Simulation summary

YRu₂GeSi (I4mm), +3% biaxial strain in the (001) plane, other dimensions held / PET-OMat-S (machine-learned potential) / lowest optical phonon at the zone centre (negative if imaginary) 105.5 cm⁻¹
CaMg₂Sb₂O₈ (P3̄) / HSE06 / lowest optical phonon at the zone centre (negative if imaginary) 74.44 cm⁻¹
MoPd₃ (I4/mmm) / AM05 / lowest optical phonon at the zone centre (negative if imaginary) 147.6 cm⁻¹
Ga₂NSb (Cm) / PBEsol / lowest optical phonon at the zone centre (negative if imaginary) 47.52 cm⁻¹
MgCd₂ZnTe₄ (R3m) / SevenNet-l3i5+D3(BJ) (machine-learned potential) / lowest optical phonon at the zone centre (negative if imaginary) 22.33 cm⁻¹
Li₂BaGeSe₂S₂ (Fmm2), on the lattice of Li2PbGeSe2S2 / HSE06 / lowest optical phonon at the zone centre (negative if imaginary) 70.77 cm⁻¹
Ba₁₀CaLa (I4/mmm) / r²SCAN / lowest optical phonon at the zone centre (negative if imaginary) 30.08 cm⁻¹
MnCo₅ (P6̄2m) / PET-OMat-S (machine-learned potential) / lowest optical phonon at the zone centre (negative if imaginary) 171.1 cm⁻¹
HgCd₃S₂Te₂ (P3m1) / PBEsol / lowest optical phonon at the zone centre (negative if imaginary) 18.94 cm⁻¹
NiSe₆Br₂ (P1̄), on the lattice of PdSe6Br2 / rVV10 / lowest optical phonon at the zone centre (negative if imaginary) 49.04 cm⁻¹
Ga₃TeSe₂ (Cm) / rVV10 / lowest optical phonon at the zone centre (negative if imaginary) 45.77 cm⁻¹
Zn2SnSiN4 (I-4) / r²SCAN / lowest optical phonon at the zone centre (negative if imaginary) 162.1 cm⁻¹ / mean electronic relative permittivity 5.695 / long-wavelength refractive index (mean over directions) 2.386
ScPdCdZn (F-43m) / HSE06 / lowest optical phonon at the zone centre (negative if imaginary) 78.38 cm⁻¹
BaPdHgGa (R3m) / N12 / lowest optical phonon at the zone centre (negative if imaginary) 70.36 cm⁻¹
CsBiTe₂ (R3m) / PBEsol / lowest optical phonon at the zone centre (negative if imaginary) 46.13 cm⁻¹
full-Heusler TiNi₂Sn / MACE-MPA-0 (machine-learned potential) / lowest optical phonon at the zone centre (negative if imaginary) 101.5 cm⁻¹